1. Mo2O4(P2O7) in P21/m: G₀W₀@r2SCAN theoretical G0W0 band gap 4.55 eV
2. NaTe2O4Cl in P4/mmm: G₀W₀@r2SCAN theoretical G0W0 band gap 1.55 eV